| formula | space group | theory | result |
|---|---|---|---|
| LiMgCd6 | No. 187 | r²SCAN | resistivity–mean free path product along the worst axis 13.7 ×10⁻¹⁶ Ω m² |
| Y4AgAl | No. 123 | r²SCAN | resistivity–mean free path product along the worst axis 78.7 ×10⁻¹⁶ Ω m² |
| TiCrP | P-62m | r²SCAN | resistivity–mean free path product along the worst axis 40.4 ×10⁻¹⁶ Ω m²; spin polarization P of the electric current -42 % |
| Fe3Ni2 | No. 71 | r²SCAN | resistivity–mean free path product along the worst axis 10.8 ×10⁻¹⁶ Ω m²; spin polarization P of the electric current 80 % |
| VMnSi4 | No. 12 | r²SCAN | resistivity–mean free path product along the worst axis 28.0 ×10⁻¹⁶ Ω m²; spin polarization P of the electric current 14 % |
| Y6Si2BiTe3 | No. 12 | r²SCAN+rVV10 | resistivity–mean free path product along the worst axis 47.8 ×10⁻¹⁶ Ω m² |
| Sc3Cu2Zn3 | No. 189 | r²SCAN | resistivity–mean free path product along the worst axis 28.8 ×10⁻¹⁶ Ω m² |
| PtAu2Zn8 | C2/m | r²SCAN | resistivity–mean free path product along the worst axis 13.1 ×10⁻¹⁶ Ω m² |